Calculated properties

HSE06 + spin-orbit coupling gives the Si0.6875Ge0.28125Sn0.03125/Ge0.5Si0.5 interface on a (001) Ge0.5Si0.5 substrate a conduction-band edge of Ge0.5Si0.5 above that of Si0.6875Ge0.28125Sn0.03125 of 0.135 eV, a valence-band edge of Si0.6875Ge0.28125Sn0.03125 above that of Ge0.5Si0.5 of -0.094 eV, a calculated energy gap of Si0.6875Ge0.28125Sn0.03125 of 0.927 eV and a calculated energy gap of Ge0.5Si0.5 of 0.968 eV. HSE06 + spin-orbit coupling predicts that InAs0.1875Sb0.8125/InSb on InAs0.1875Sb0.8125(001) (remark: a layer has next to no gap) has a conduction-band edge of InSb above that of InAs0.1875Sb0.8125 of 0.237 eV, a valence-band edge of InAs0.1875Sb0.8125 above that of InSb of -0.119 eV, a calculated energy gap of InAs0.1875Sb0.8125 of -0.016 eV and a calculated energy gap of InSb of 0.102 eV. HSE06 + spin-orbit coupling gives the Al0.5In0.5As/Al0.6875Ga0.3125As0.5625Sb0.4375 interface on a (110) InP substrate a conduction-band edge of Al0.6875Ga0.3125As0.5625Sb0.4375 above that of Al0.5In0.5As of 0.468 eV, a valence-band edge of Al0.5In0.5As above that of Al0.6875Ga0.3125As0.5625Sb0.4375 of -0.337 eV, a calculated energy gap of Al0.5In0.5As of 1.420 eV and a calculated energy gap of Al0.6875Ga0.3125As0.5625Sb0.4375 of 1.550 eV. HSE06 + spin-orbit coupling gives the Ga0.3125Al0.6875N/Al0.8125In0.1875N interface on a (0001) GaN substrate a conduction-band edge of Al0.8125In0.1875N above that of Ga0.3125Al0.6875N of -0.540 eV and a calculated energy gap of Ga0.3125Al0.6875N of 4.447 eV. HSE06 + spin-orbit coupling gives GaN/In0.125Al0.75Ga0.125N on GaN(0001) a conduction-band edge of In0.125Al0.75Ga0.125N above that of GaN of 0.494 eV, a calculated energy gap of GaN of 3.223 eV and a calculated energy gap of In0.125Al0.75Ga0.125N of 4.084 eV. HSE06 + spin-orbit coupling gives the ZnS0.4375Se0.375Te0.1875/Zn0.6875Mg0.3125S0.8125Te0.1875 interface on a (001) MgS substrate a conduction-band edge of Zn0.6875Mg0.3125S0.8125Te0.1875 above that of ZnS0.4375Se0.375Te0.1875 of 0.015 eV, a valence-band edge of ZnS0.4375Se0.375Te0.1875 above that of Zn0.6875Mg0.3125S0.8125Te0.1875 of 0.381 eV, a calculated energy gap of ZnS0.4375Se0.375Te0.1875 of 2.231 eV and a calculated energy gap of Zn0.6875Mg0.3125S0.8125Te0.1875 of 2.628 eV. HSE06 + spin-orbit coupling predicts that the Mg0.5625Cd0.4375Se/Cd0.75Hg0.25S interface on a (001) InP substrate has a conduction-band edge of Cd0.75Hg0.25S above that of Mg0.5625Cd0.4375Se of -0.869 eV, a valence-band edge of Mg0.5625Cd0.4375Se above that of Cd0.75Hg0.25S of 0.021 eV, a calculated energy gap of Mg0.5625Cd0.4375Se of 2.450 eV and a calculated energy gap of Cd0.75Hg0.25S of 1.602 eV. HSE06 + spin-orbit coupling gives the Hg0.6875Zn0.3125S0.5Te0.5/CdSe0.9375S0.0625 interface on a (001) GaSb substrate a conduction-band edge of CdSe0.9375S0.0625 above that of Hg0.6875Zn0.3125S0.5Te0.5 of 0.352 eV, a valence-band edge of Hg0.6875Zn0.3125S0.5Te0.5 above that of CdSe0.9375S0.0625 of 0.595 eV, a calculated energy gap of Hg0.6875Zn0.3125S0.5Te0.5 of 0.465 eV and a calculated energy gap of CdSe0.9375S0.0625 of 1.412 eV. HSE06 + spin-orbit coupling predicts that Si/Si0.875Ge0.125 on Si0.75Ge0.25(110) has a conduction-band edge of Si0.875Ge0.125 above that of Si of 0.066 eV, a valence-band edge of Si above that of Si0.875Ge0.125 of -0.068 eV, a calculated energy gap of Si of 1.052 eV and a calculated energy gap of Si0.875Ge0.125 of 1.051 eV. HSE06 + spin-orbit coupling gives the AlAs/Ga0.875In0.125As interface on a (110) GaAs substrate a conduction-band edge of Ga0.875In0.125As above that of AlAs of -0.214 eV, a valence-band edge of AlAs above that of Ga0.875In0.125As of -0.647 eV, a calculated energy gap of AlAs of 1.969 eV and a calculated energy gap of Ga0.875In0.125As of 1.108 eV. HSE06 + spin-orbit coupling gives the In0.0625Al0.6875Ga0.25Sb/Al0.8125In0.1875Sb interface on a (001) InP0.5625Sb0.4375 substrate a conduction-band edge of Al0.8125In0.1875Sb above that of In0.0625Al0.6875Ga0.25Sb of 0.008 eV, a valence-band edge of In0.0625Al0.6875Ga0.25Sb above that of Al0.8125In0.1875Sb of 0.036 eV, a calculated energy gap of In0.0625Al0.6875Ga0.25Sb of 1.355 eV and a calculated energy gap of Al0.8125In0.1875Sb of 1.398 eV. HSE06 + spin-orbit coupling gives the Ga0.5625Al0.4375As/AlSb0.125As0.875 interface on a (001) GaAs substrate a conduction-band edge of AlSb0.125As0.875 above that of Ga0.5625Al0.4375As of -0.326 eV, a valence-band edge of Ga0.5625Al0.4375As above that of AlSb0.125As0.875 of 0.034 eV, a calculated energy gap of Ga0.5625Al0.4375As of 1.916 eV and a calculated energy gap of AlSb0.125As0.875 of 1.624 eV.